DFT results

crystal, system, functional, remark, ionization energy [eV]
Bi2Te2S, two-dimensional crystal, DFT (PBE), -, 5.46
BiSbSeTe2, two-dimensional crystal, HSE06@PBE, doubtful, 5.50
Zr3Cl4F2, "two-dimensional crystal, uniaxial strain ε_yy = +1.5%, y in-plane and ⊥ shortest lattice vector", PW91, -, 4.10
ordered Al0.625Ga0.375Te0.5Se0.5, "two-dimensional crystal, strained +0.8% along both in-plane axes", DFT (PBEsol), doubtful, 5.27
ordered AlTe0.25Se0.5S0.25, "two-dimensional crystal, uniaxial strain ε_yy = +1%, y in-plane and ⊥ shortest lattice vector", PBEsol+D3, doubtful, 5.29
GaI3, sheet, DFT (PBE), -, 6.20
ordered Ge0.25Sn0.75O, two-dimensional crystal, SCAN, doubtful, 5.57
ordered W0.5Mo0.5S2, two-dimensional crystal, DFT (LDA), -, 6.04